Calculated properties

* P-4m2 AlGaAs2(100) [zincblende (110)] on Cmce BaB2Se6(001): r²SCAN+rVV10 W_sep 0.41 J/m², minimum distance across the interface d_min 2.36 Å, potential step due to the interface dipole -0.82 eV
* Rh(111)/SrO(001) (rock salt structure) stack: r²SCAN+rVV10 equilibrium interfacial distance d0 2.50 Å
* In0.9375Ga0.0625As/GaAs0.0625P0.125Sb0.8125 heterostructure, (001) orientation, at the in-plane lattice constant of InP: HSE06+SOC CBO (GaAs0.0625P0.125Sb0.8125 − In0.9375Ga0.0625As) 0.900 eV, VBO (In0.9375Ga0.0625As − GaAs0.0625P0.125Sb0.8125) -0.513 eV, calculated band gap Eg of In0.9375Ga0.0625As 0.346 eV, calculated band gap Eg of GaAs0.0625P0.125Sb0.8125 0.733 eV
* GaN with an a-B0.8Ga0.2O1.5 overlayer: r²SCAN with hybrid band edges (remark: a learned potential made the glass; this method failed a lab check: barrier for electrons) conduction-band offset ΔEc (B0.8Ga0.2O1.5 relative to GaN) 3.573 eV
* ZrSi on Si(001), with segregated C: r²SCAN areal energy density of the interface 1.60 J/m²
* InBO3(10-11) [R-3c] on Ca5P3O12F(10-11) [P63/m]: r²SCAN+rVV10 W_sep 1.07 J/m², minimum distance across the interface d_min 2.12 Å, potential step due to the interface dipole 0.62 eV
* Si(110) [Fd-3m] on Sc2Se3(001) [Fddd]: r²SCAN+rVV10 W_sep 1.40 J/m², minimum distance across the interface d_min 2.38 Å, potential step due to the interface dipole 0.78 eV
* largely disordered Ni3Hf/a-HfO2 interface, with 7 O/nm² at the interface: r²SCAN (remark: a learned potential made the glass) work function of the metal surface exposed by separating the interface 4.545 eV
* interface between TaNi2 and AlN(10-10): r²SCAN with HSE06 band edges (remark: this method failed its lab check) electron barrier height 2.99 eV, hole barrier height 2.62 eV
* Ru2Si on Si(110), with segregated Te: r²SCAN with HSE06 band edges (remark: this method failed its lab check) electron barrier height 0.28 eV, hole barrier height 0.84 eV
* monolayer GeS in contact with Pb(111): r²SCAN+rVV10 unrelaxed separation energy per unit area 0.445 J/m², monolayer–substrate separation 3.163 Å, work function Φ of the contact 3.863 eV, vacuum level with the sheet relative to that without it 0.212 eV
* Ni impurity on the Ti site at the interface between C54-phase TiSi2(010) and Si(001), 2D concentration of 0.67×10¹⁴ atoms per cm²: r²SCAN (remark: another sort of site lies lower; the contact is strongly strained; an idealized interface; this method failed its lab check) dopant energy at the interface minus that in bulk C54-TiSi2 -1.39 eV